Computed values

[r2SCAN ΔSCF] amorphous In-Zn-O with In:Zn = 1:1, O atom (neighbours In at 2.14 Å (which has 6 O), In at 2.16 Å (6 O), In at 2.17 Å (6 O); 3.02 Å from the defect) at interstitial H (charge -1; as H on metal; nearest metals Zn at 1.7 Å, In at 1.8 Å, In at 3.1 Å, Zn at 3.1 Å and In at 3.3 Å) (remark: not checked against measurements; a learned potential made the glass; usually not the lowest form at this charge; includes a lasting rearrangement of the glass; without the cell's charged background, about 0.2 eV higher per unit of positive charge): O 1s XPS binding energy shift vs. the mean over O atoms in the defect-free film = -0.83 eV
[r2SCAN ΔSCF] GaInO₄Zn (P2/m), vacancy-H pair (V_Ga–Hᵢ), Ga and Zn ordered in rows, charge -2, atom: O with 1 Ga at 1.81 Å and 2 Zn at 1.90 to 2.02 Å, 2.1 Å from the defect (remark: such values missed their lab check): O 1s binding energy shift with respect to the corresponding site in the pristine bulk = -1.75 eV, ΔEB(O 1s) relative to the perfect-crystal O site average = -1.49 eV, initial-state O 1s binding-energy shift with respect to the corresponding site in the pristine crystal = -1.75 eV, core-hole screening component of the oxygen 1s XPS chemical shift vs. the same crystallographic site in the defect-free crystal = 0.00 eV
[LAK ΔSCF on r2SCAN geometries] amorphous SiO2 between TiN(001) electrodes with 1.7 more O per nm², O atom (bonded to 2 Si at 1.62 to 1.64 Å with an angle of 142°; 3.5 Å into the amorphous SiO2 from the electrode's outer plane) in a stack (remark: atoms' shifts narrowly missed their lab check; one small model of the interface; the shift's zero is unsure by a few tenths of an eV): ΔEB(O 1s) relative to the a-SiO₂ average taken 3–5.5 Å from the metal electrode = 0.08 eV
[HSE06 ΔSCF on r2SCAN geometries] wurtzite OZn (P6₃mc), In-Mg pair (In_Zn–Mg_Zn), charge +1, atom: O with 1 Mg at 1.99 Å, 2 Zn at 2.01 Å and 1 In at 2.06 Å, 2.0 Å from the defect (remark: such values missed their lab check): O 1s core-level shift (CLS) referenced to the ideal bulk crystal = 0.85 eV
[PBEsol ΔSCF on r2SCAN geometries] monoclinic HfO2(010) between W(110) electrodes, O atom (bonded to 3 Hf at 2.09 to 2.27 Å and 1 W at 2.15 Å; 2.1 Å into the monoclinic HfO2(010) from the electrode's outer plane) in a stack (remark: atoms' shifts narrowly missed their lab check; one small model of the interface; the shift's zero is unsure by a few tenths of an eV): O 1s BE shift (reference: mean peak position in monoclinic HfO₂(010), 3–5.5 Å from the metal) = 0.38 eV, oxygen 1s chemical shift excluding final-state screening, referred to the average photoemission line in monoclinic-phase HfO₂(010) between 3 and 5.5 Å from the metal = 0.71 eV, final-state contribution to the O 1s core-level shift relative to the mean line 3 to 5.5 Å from the metal in monoclinic HfO₂(010) = -0.33 eV
[LAK ΔSCF on r2SCAN geometries] amorphous In-Zn-O with In:Zn = 1:2, O atom (neighbours Zn at 2.00 Å (which has 4 O), In at 2.08 Å (5 O), In at 2.10 Å (6 O), Zn at 2.39 Å (5 O); 2.55 Å from the defect) at an O vacancy holding two H (charge 0; as two H on metals; the missing O was bonded to 2 In and 2 Zn; nearest metals Zn at 1.9 Å, In at 2.1 Å, In at 2.2 Å, Zn at 3.0 Å and Zn at 3.3 Å) (remark: not checked against measurements; a learned potential made the glass): O 1s XPS binding energy shift vs. the mean over O atoms in the defect-free film = -0.41 eV
[LAK ΔSCF on r2SCAN geometries] Pt(111)/a-HfO₂/Pt(111), O atom (bonded to 3 Hf at 2.00 to 2.10 Å; 3.4 Å into the amorphous HfO2 from the electrode's outer plane) in a stack (remark: atoms' shifts narrowly missed their lab check; one small model of the interface; the stack has a lower, rebuilt form; the shift's zero is unsure by a few tenths of an eV): ΔEB(O 1s) relative to the a-HfO₂ average taken 3–5.5 Å from the metal electrode = -0.26 eV
[r2SCAN ΔSCF on HSE06 geometries] amorphous SiO₂ on an amorphous InGaZnO₄ substrate, O atom (bonded to 1 Si at 1.65 Å and 2 In at 2.17 to 2.18 Å; 3.1 Å from the defect's centre; 0.1 Å into the amorphous InGaZnO4 from the interface) at an O vacancy with added N (charge +4; spin moment 1 μB; 0.4 Å into the amorphous SiO2 from the interface) in a stack (remark: atoms' shifts narrowly missed their lab check; one small model of the interface; the mean of any spin-split line; includes a wider rearrangement of the stack; atoms move off their sites; the passivant doesn't stay bonded at the defect): O 1s CLS vs. mean BE inside defect-free a-InGaZnO₄ = 2.01 eV